Calculated properties

Compound & Case & Theory & Remark & ΔE$_B$(Ti 2p3/2) relative to the substrate line [eV] \\
\hline
clean (100)-oriented TiN surface & surface Ti atom (bonded to 5 N, and to N of the adsorbate; 0.1 Å below the adsorbate-free surface's top heavy atom) beside intact adsorbed HNMe2, adsorbate coverage of 0.86 per nm² & PBEsol ΔSCF on r²SCAN+rVV10 geometries & its lab check passed, but had no case like this & 0.13 \\